Simulation summary

Formula	System	Functional	Remark	Result
Si–O bond cleavage in Si(OH)2F-OSi(OH)3 (a cluster model of SiO2) by OH⁻ in aqueous solution	2 additional explicit H₂O, etchant at 1 mol L⁻¹, alternative pathway (associative) rather than the lowest found	r2SCAN-D4/SMD//B3LYP-D4	this method missed its lab check	ΔG‡(25 °C, largest rise from reactants or any earlier minimum) 42.5 kJ mol⁻¹
Si–N bond cleavage by aqueous HF2⁻ in the silicon nitride cluster model Si(NH2)3-NH2	3 additional explicit water molecules, 1 M etchant, associative mechanism	ωB97M-V/C-PCM//B3LYP-D4	this method missed its lab check; ωB97M-V's Si-N barriers are far below those from measured etch rates	ΔG‡(25 °C, largest rise from reactants or any earlier minimum) 51.1 kJ mol⁻¹; log10 k (Eyring, per bond, k in s⁻¹, 25 °C, 1 M etchant) 3.8
H3PO4-assisted hydrolysis of the Si–N bond in the silicon nitride cluster model Si(NH2)3-NHSi(NH2)3 in aqueous solution	3 additional explicit water molecules, 1 M etchant, associative mechanism	ωB97M-V/C-PCM//B3LYP-D4	this method missed its lab check; probably overstates the barrier, as another protonated group would leave first; ωB97M-V's Si-N barriers are far below those from measured etch rates	Gibbs energy of activation at 25 °C taken as the largest increase from the reactants or any preceding minimum on or off the reaction path 35.6 kJ mol⁻¹; log10 k (Eyring, per bond, k in s⁻¹, 25 °C, 1 M etchant) 6.6
Ti(OH)3-NH2 + HF/H3O⁺ reaction (aq, Ti–N cleavage, cluster model of oxidized Ti nitride surface)	explicit solvation by 3 extra waters, 1 molar etchant in preassociated form, bond from metal to entering group formed first	PBE0-D3(BJ)/SMD//B3LYP-D4	this method missed its lab check; the metal has fewer neighbors than in many solids, so may react far more easily than its film; the metal may hold too few waters; ωB97M-V's barriers on metals are below measured ones	ΔG‡(25 °C, largest rise from reactants or any earlier minimum) 39.9 kJ mol⁻¹; log10 of the Eyring rate constant per bond (s⁻¹) at 25 °C and 1 M preassociated etchant 5.8
aqueous cleavage of the Zn-O bond of Zn(OH)(H2O)2-OSn(OH)3 (a cluster model of an oxide of In, Ga, Zn or Sn, such as IGZO or ITO) by H2O2 (keeping its O-O bond)	3 additional explicit H₂O, etchant at 1 mol L⁻¹, path starting with binding of the new group at the metal center	r2SCAN-D4/SMD//B3LYP-D4	this method missed its lab check; the metal has fewer neighbors than in many solids, so may react far more easily than its film; the metal may hold too few waters; ωB97M-V's barriers on metals are below measured ones; forms with a further bridge, which can be much lower, were left out	ΔG‡(25 °C, largest rise from reactants or any earlier minimum) 22.3 kJ mol⁻¹; log10 k (Eyring, per bond, k in s⁻¹, 25 °C, 1 M etchant) 8.9
the aqueous cleavage of the Si-O bond of SiF3-OSiH3 (a cluster model of SiO2) by water (helped by ethylenediamine)	3 further explicit waters, etchant at 1 mol/L, an alternative to the lowest path found, associative path	PBE0-D3(BJ)/SMD//B3LYP-D4	this method missed its lab check; rough, as a constrained structure stands in for a saddle	ΔG‡(25 °C, largest rise from reactants or any earlier minimum) 45.8 kJ mol⁻¹
aqueous cleavage of the Hf-O bond of Hf(OH)3-OZr(OH)3 (a cluster model of doped or mixed HfO2) by H3PO4	with 3 more explicit water molecules and 1 mol dm⁻³ etchant, entering group attaches to the metal first, not the most favourable route found	ωB97M-V/C-PCM//B3LYP-D4	this method missed its lab check; the metal has fewer neighbors than in many solids, so may react far more easily than its film; the metal may hold too few waters; ωB97M-V's barriers on metals are below measured ones; forms with a further bridge, which can be much lower, were left out	ΔG‡(25 °C, largest rise from reactants or any earlier minimum) 131.2 kJ mol⁻¹
aqueous GeH(GeH3)2–H + F⁻ reaction (Ge–H scission, cluster model of germanium)	3 additional explicit water molecules, 1 M etchant, direct pathway without adduct formation	r2SCAN-D4/SMD//B3LYP-D4	this method missed its lab check; ωB97M-V's barriers for Ge and SiGe are far above those from measured etch rates	ΔG‡(25 °C, largest rise from reactants or any earlier minimum) 156.0 kJ mol⁻¹; log10 k (Eyring, per bond, k in s⁻¹, 25 °C, 1 M etchant) -14.5
aqueous cleavage of the Hf-N bond of Hf(NH2)3-NHHf(NH2)3 (a cluster model of a nitrogen-rich nitride of Hf) by H3PO4	with 3 more explicit water molecules and 1 mol dm⁻³ etchant, entering group attaches to the metal first, not the most favourable route found	ωB97M-V/SMD//B3LYP-D4	this method missed its lab check; the metal has fewer neighbors than in many solids, so may react far more easily than its film; the metal may hold too few waters; ωB97M-V's barriers on metals are below measured ones; forms with a further bridge, which can be much lower, were left out	ΔG‡(25 °C, largest rise from reactants or any earlier minimum) 87.7 kJ mol⁻¹
aqueous cleavage of the Si-O bond of Si(CH3)-O at a corner of the cage Si4O6, whose other corners bear H (a cluster model of a low-k organosilicate) by acid hydrolysis with H3O⁺	3 additional explicit water molecules, 1 M etchant, direct pathway without adduct formation	r2SCAN-D4/SMD//B3LYP-D4	this method missed its lab check; probably too high, as the hydronium must stay beside the bond	ΔG‡(25 °C, largest rise from reactants or any earlier minimum) 73.9 kJ mol⁻¹; log10 k (Eyring, per bond, k in s⁻¹, 25 °C, 1 M etchant) -0.1
cleavage of the B–F bond of [B(OH)F2-F]⁻ by OH⁻ in water	1 M etchant, 3 more waters treated explicitly, direct channel with no intermediate adduct, distinct from the lowest-lying path found	DLPNO-CCSD(T)/CBS//B3LYP-D4 plus ωB97M-V/SMD solvation	this method missed its lab check; continuum solvation is poor at so high a charge	ΔG‡(25 °C, largest rise from reactants or any earlier minimum) 138.4 kJ mol⁻¹
cleavage of the Si–O bond of Si(CH3)(OH)2–OSiH3, a molecular model of a low-κ organosilicate dielectric, by a pair of HF molecules in water	with 3 extra water molecules treated explicitly, 1 mol L⁻¹ preassembled etchant, via an associative pathway	LC-ωPBE-D3(BJ)/SMD//B3LYP-D4	this method missed its lab check	ΔG‡(25 °C, largest rise from reactants or any earlier minimum) 70.8 kJ mol⁻¹; log10 of the Eyring rate constant per bond (s⁻¹) at 25 °C and 1 M preassociated etchant 0.4
aqueous reaction in which the HO2⁻ anion oxidizes the silicon–germanium bond of the SiGe model cluster SiH3-GeH3	1 M etchant, +3 explicit H2O, multi-step oxidation	PBE0-D3(BJ)/SMD//B3LYP-D4	this method missed its lab check; ωB97M-V's barriers for Ge and SiGe are far above those from measured etch rates	ΔG‡(25 °C, largest rise from reactants or any earlier minimum) 42.1 kJ mol⁻¹; log10 k (Eyring, per bond, k in s⁻¹, 25 °C, 1 M etchant) 5.4
Si–N bond cleavage by aqueous OH⁻ in the silicon nitride cluster model Si(NH2)3-NHSiH3	3 additional explicit water molecules, 1 M etchant, associative mechanism	LC-ωPBE-D3(BJ)/SMD//B3LYP-D4	this method missed its lab check; ωB97M-V's Si-N barriers are far below those from measured etch rates	ΔG‡(25 °C, largest rise from reactants or any earlier minimum) 69.7 kJ mol⁻¹; log10 k (Eyring, per bond, k in s⁻¹, 25 °C, 1 M etchant) 0.6
aqueous cleavage of the Si-Si bond of Si(OSiH3)3-SiH3 (a cluster model of silicon under its native oxide) by water	associative pathway in pure water, 3 extra explicit H2O	r2SCAN-D4/SMD//B3LYP-D4	this method missed its lab check	ΔG‡(25 °C, largest rise from reactants or any earlier minimum) 113.6 kJ mol⁻¹; log10 of the pseudo-first-order Eyring rate constant per bond in s⁻¹ at 25 °C in pure water -7.1
cleavage of the Ge–Ge bond in the Ge cluster model GeH2(GeH3)-GeH3 by aqueous H2F3⁻	1 M etchant, 3 more waters treated explicitly, direct channel with no intermediate adduct, distinct from the lowest-lying path found	ωB97M-V/SMD//B3LYP-D4	this method missed its lab check; ωB97M-V's barriers for Ge and SiGe are far above those from measured etch rates	ΔG‡(25 °C, largest rise from reactants or any earlier minimum) 149.4 kJ mol⁻¹
aqueous cleavage of the Al-N bond of [Al(OH)3-NH2]⁻ (a cluster model of AlN in an alkali) by F⁻	3 additional explicit H₂O, etchant at 1 mol L⁻¹, path starting with binding of the new group at the metal center	DLPNO-CCSD(T)/CBS//B3LYP-D4 plus ωB97M-V/SMD solvation	this method missed its lab check; continuum solvation is poor at so high a charge; the metal has fewer neighbors than in many solids, so may react far more easily than its film; the metal may hold too few waters; ωB97M-V's barriers on metals are below measured ones	ΔG‡(25 °C, largest rise from reactants or any earlier minimum) 44.8 kJ mol⁻¹; log10 k (Eyring, per bond, k in s⁻¹, 25 °C, 1 M etchant) 4.9
reaction SiH(SiH3)2-SiH3 + HCl (Si-Si cleavage, aqueous, Si cluster model)	reactants plus 3 explicit H2O, preformed etchant complex conc. 1 M, direct non-adduct route	ωB97M-V/C-PCM//B3LYP-D4	this method missed its lab check	ΔG‡(25 °C, largest rise from reactants or any earlier minimum) 147.6 kJ mol⁻¹; log10 of the Eyring rate constant per bond (s⁻¹) at 25 °C and 1 M preassociated etchant -13.1
Si(OSiH3)(CH3)2–OSiH3 + F⁻(aq) (Si–O cleavage, low-k OSG cluster model)	3 additional explicit water molecules, 1 M etchant, direct pathway without adduct formation	ωB97M-V/SMD//B3LYP-D4	this method missed its lab check; a lower path may exist	ΔG‡(25 °C, largest rise from reactants or any earlier minimum) 113.6 kJ mol⁻¹; log10 k (Eyring, per bond, k in s⁻¹, 25 °C, 1 M etchant) -7.1; Eyring log(k_2/M⁻¹ s⁻¹) per bond at 25 °C and infinite dilution -7.1
attack by H2O2, with retention of its O–O bond, that ruptures the Y–O bond of an Y(OH)F(H2O)-OY(OH)2(H2O) cluster representing Y2O3 in aqueous medium	3 additional explicit H₂O, etchant at 1 mol L⁻¹, path starting with binding of the new group at the metal center	PBE0-D3(BJ)/SMD//B3LYP-D4	this method missed its lab check; the metal has fewer neighbors than in many solids, so may react far more easily than its film; the metal may hold too few waters; ωB97M-V's barriers on metals are below measured ones; forms with a further bridge, which can be much lower, were left out	ΔG‡(25 °C, largest rise from reactants or any earlier minimum) 28.9 kJ mol⁻¹; log10 k (Eyring, per bond, k in s⁻¹, 25 °C, 1 M etchant) 7.7
wet-etch step in which aqueous F⁻ breaks the Si-Ge bond of the SiGe cluster model SiH(GeH3)(OH)-GeH3	3 additional explicit water molecules, 1 M etchant, associative mechanism	ωB97M-V/SMD//B3LYP-D4	this method missed its lab check; ωB97M-V's barriers for Ge and SiGe are far above those from measured etch rates	ΔG‡(25 °C, largest rise from reactants or any earlier minimum) 37.3 kJ mol⁻¹; log10 k (Eyring, per bond, k in s⁻¹, 25 °C, 1 M etchant) 6.3; Eyring log(k_2/M⁻¹ s⁻¹) per bond at 25 °C and infinite dilution 6.3
F⁻-induced Si–N bond scission in Si(NHSiH3)(NH2)2-NH2 (a cluster representing silicon nitride) in water	3 additional explicit water molecules, 1 M etchant, associative mechanism	r2SCAN-D4/SMD//B3LYP-D4	this method missed its lab check; ωB97M-V's Si-N barriers are far below those from measured etch rates	ΔG‡(25 °C, largest rise from reactants or any earlier minimum) 63.0 kJ mol⁻¹; log10 k (Eyring, per bond, k in s⁻¹, 25 °C, 1 M etchant) 1.8
Si–C bond cleavage in the SiC or SiCO cluster model SiF3-CH2SiH3 by F⁻ in aqueous solution	3 additional explicit H₂O, etchant at 1 mol L⁻¹, alternative pathway (associative) rather than the lowest found	LC-ωPBE-D3(BJ)/SMD//B3LYP-D4	this method missed its lab check; rough, as a constrained structure stands in for a saddle	ΔG‡(25 °C, largest rise from reactants or any earlier minimum) 125.5 kJ mol⁻¹
the aqueous cleavage of the Si-O bond of Si(OH)3-OSiH3 (a cluster model of SiO2) by water (helped by NH4⁺)	3 further explicit waters, etchant at 1 mol/L, an alternative to the lowest path found, associative path	LC-ωPBE-D3(BJ)/SMD//B3LYP-D4	this method missed its lab check	ΔG‡(25 °C, largest rise from reactants or any earlier minimum) 84.4 kJ mol⁻¹
aqueous cleavage of the Si-P bond of SiH2(OH)-PH2 (a cluster model of phosphorus-doped silicon) by HF	3 additional explicit H₂O, etchant at 1 mol L⁻¹, alternative pathway (associative) rather than the lowest found	LC-ωPBE-D3(BJ)/SMD//B3LYP-D4	this method missed its lab check	ΔG‡(25 °C, largest rise from reactants or any earlier minimum) 60.1 kJ mol⁻¹
aqueous oxidation of the Si-Si bond of SiH2(OH)-Si(SiH3)(GeH3)2 (a cluster model of SiGe) by HO2⁻	1 M etchant, +3 explicit H2O, multi-step oxidation	r2SCAN-D4/SMD//B3LYP-D4	this method missed its lab check	ΔG‡(25 °C, largest rise from reactants or any earlier minimum) 32.9 kJ mol⁻¹; log10 k (Eyring, per bond, k in s⁻¹, 25 °C, 1 M etchant) 7.0
Si-H cleavage reaction between the F⁻ anion and silicon in aqueous media (cluster model: SiH(SiH3)2-H)	3 additional explicit water molecules, 1 M etchant, associative mechanism	ωB97M-V/SMD//B3LYP-D4	this method missed its lab check	ΔG‡(25 °C, largest rise from reactants or any earlier minimum) 117.4 kJ mol⁻¹; log10 k (Eyring, per bond, k in s⁻¹, 25 °C, 1 M etchant) -7.8; Eyring log(k_2/M⁻¹ s⁻¹) per bond at 25 °C and infinite dilution -7.8
Si–N bond cleavage by aqueous HF2⁻ in the silicon nitride cluster model Si(NHSiH3)2(OH)-NHSiH3	3 additional explicit H₂O, etchant at 1 mol L⁻¹, alternative pathway (associative) rather than the lowest found	ωB97M-V/C-PCM//B3LYP-D4	this method missed its lab check; ωB97M-V's Si-N barriers are far below those from measured etch rates	ΔG‡(25 °C, largest rise from reactants or any earlier minimum) 75.3 kJ mol⁻¹
hydrolytic cleavage of the germanium–tin bond of the GeSn model compound GeF3-SnH3 by H2O in an aqueous medium	associative pathway in pure water, 3 extra explicit H2O	ωB97M-V/SMD//B3LYP-D4	this method missed its lab check	ΔG‡(25 °C, largest rise from reactants or any earlier minimum) 171.8 kJ mol⁻¹; log10 of the pseudo-first-order Eyring rate constant per bond in s⁻¹ at 25 °C in pure water -17.3
the aqueous cleavage of the Si-N bond of Si(CH3)(NH2)2-NHSiH3 (a cluster model of SiCN) by acid hydrolysis with H3O⁺	3 further explicit waters, etchant at 1 mol/L, associative path	ωB97M-V/SMD//B3LYP-D4	this method missed its lab check; probably overstates the barrier, as another protonated group would leave first; ωB97M-V's Si-N barriers are far below those from measured etch rates	Gibbs energy of activation at 25 °C taken as the largest increase from the reactants or any preceding minimum on or off the reaction path 72.8 kJ mol⁻¹; log10 k (Eyring, per bond, k in s⁻¹, 25 °C, 1 M etchant) 0.0
Ga-Sb hydrolysis step in acidic wet etching of GaSb (modeled by the Ga(OH)2(H2O)-SbH2 cluster) with aqueous H3O⁺	with 3 extra water molecules treated explicitly, 1 mol L⁻¹ etchant, via hydrolysis	r2SCAN-D4/SMD//B3LYP-D4	this method missed its lab check; the metal has fewer neighbors than in many solids, so may react far more easily than its film; the metal may hold too few waters; ωB97M-V's barriers on metals are below measured ones	ΔG‡(25 °C, largest rise from reactants or any earlier minimum) 88.1 kJ mol⁻¹; log10 k (Eyring, per bond, k in s⁻¹, 25 °C, 1 M etchant) -2.6
the aqueous cleavage of the Ge-Ge bond of GeH(OH)2-GeH3 (a cluster model of germanium) by water	3 further explicit waters, in pure water, an alternative to the lowest path found, associative path	LC-ωPBE-D3(BJ)/SMD//B3LYP-D4	this method missed its lab check; ωB97M-V's barriers for Ge and SiGe are far above those from measured etch rates	ΔG‡(25 °C, largest rise from reactants or any earlier minimum) 161.5 kJ mol⁻¹